Simulation summary

Calculations on Co₄Pd₃Ru in Cm with r²SCAN (remark: doubtful) yield a formation energy of 0.09 eV per atom. Calculations on Zn3InAlTe6 in R3 with r²SCAN yield a formation energy of -0.53 eV per atom.